compound & symmetry & system & functional & remark & electron band mass [m₀] \\
\hline
In$_3$Se$_2$S & Cm & - & optB88-vdW & - & 0.10 \\
K$_2$AlInTe$_4$ & I-42m & - & PBE+D3(BJ) & - & 0.31 \\
Pb4SnSe5 & I4/mmm & - & r2SCAN & - & 0.14 \\
HfZr$_2$Se$_6$ & R-3 & - & PBE & - & 0.46 \\
HfZrGeTiO$_8$ & I-4 & - & PBEsol & - & 2.21 \\
Bi$_2$Sb$_2$S$_3$TeSe$_2$ & Cm & - & LDA & doubtful: the gap is so narrow that the bands may be inverted & 0.13 \\
SnPbGeSi3N8 & Pm & - & PBE & - & 0.35 \\
InGaS2 & P-3m1 & sheet, 2 layers & PBE+D3(BJ) & - & 0.21 \\